Simulation summary

LuAlO3 (Imma, No. 74); r²SCAN; mean Bader charge (Lu): 2.21 e; mean Bader charge (Al): 2.60 e; mean Bader charge (O): -1.60 e